First-principles data

Crystal & Method & Remark & log10 of the bimolecular rate constant in cm³/(molecule·s) at 100 °C (high-pressure limit) & log10 of the bimolecular rate constant in cm³/(molecule·s) at 200 °C (high-pressure limit) & log10 of the bimolecular rate constant in cm³/(molecule·s) at 300 °C (high-pressure limit) & log10 of the bimolecular rate constant in cm³/(molecule·s) at 400 °C (high-pressure limit) \\
\hline
exchange reaction AlH(CH$_{3}$)$_{2}$(g) + SnCl$_{4}$(g) → AlH(CH$_{3}$)Cl(g) + Sn(CH$_{3}$)Cl$_{3}$(g) & transition-state theory with Eckart tunneling on CCSD(T)//ωB97X-D3(BJ) & not checked against measurements; overstated, as the saddle lies below the reactants; its basis overbinds saddles with such heavy atoms, so the barrier is probably too low & -15.4 & -15.3 & -15.2 & -15.0 \\
exchange reaction SiH$_{3}$N(CH$_{3}$)$_{2}$(g) + SnCl$_{4}$(g) → SiH$_{2}$ClN(CH$_{3}$)$_{2}$(g) + SnHCl$_{3}$(g) & transition-state theory with Eckart tunneling on ωB97M-V//ωB97X-D3(BJ) & not checked against measurements & -27.7 & -25.0 & -23.2 & -22.0 \\
SiF$_{4}$ + SiHCl → SiHClFSiF$_{3}$ (insertion, gas phase) & transition-state theory with Eckart tunneling on PW6B95-D3(BJ)//ωB97X-D3(BJ) & the same calculation in ωB97M-V missed its lab check on rates; may be far slower at low pressure & -18.0 & -17.0 & -16.4 & -15.9 \\
gas-phase reaction ZrCl$_{4}$ + CH$_{3}$SH → Zr(CH$_{3}$S)Cl$_{3}$ + HCl & transition-state theory with Eckart tunneling on ωB97M-V//ωB97X-D3(BJ) & this method missed its lab check on rates & -22.4 & -20.5 & -19.3 & -18.4 \\
the gas-phase protolysis WH2Cp2 + CH3CH2OH → WH2(CH3CH2O)Cp + CpH & transition-state theory with Eckart tunneling on ωB97M-V//ωB97X-D3(BJ) & this method missed its lab check on rates; part of the path wasn't followed, so the barrier may be higher & -36.2 & -31.8 & -28.9 & -26.8 \\
exchange reaction NbH$_{3}$Cl$_{2}$(g) + SiH$_{4}$(g) → NbH$_{4}$Cl(g) + SiH$_{3}$Cl(g) & transition-state theory with Eckart tunneling on PBE0-D3(BJ)//ωB97X-D3(BJ) & not checked against measurements & -25.9 & -22.1 & -20.0 & -18.9 \\
gas-phase ligand exchange TaH3Cp2 + AlCl3 → TaH2Cp2Cl + AlHCl2 & transition-state theory with Eckart tunneling on ωB97M-V//ωB97X-D3(BJ) & not checked against measurements; overstated, as the saddle lies below the reactants; the pair may be trapped as a complex & -17.3 & -16.1 & -15.9 & -15.8 \\
exchange reaction TaH$_{3}$(CH$_{3}$O)$_{2}$(g) + SiH$_{4}$(g) → TaH$_{4}$(CH$_{3}$O)(g) + SiH$_{3}$OCH$_{3}$(g) & transition-state theory with Eckart tunneling on CCSD(T)//ωB97X-D3(BJ) & not checked against measurements; in ωB97M-V at 300 °C it's limited by the products' separation, so only an upper bound; its basis overbinds saddles with such heavy atoms, so the barrier is probably too low & -26.8 & -22.6 & -20.0 & -18.3 \\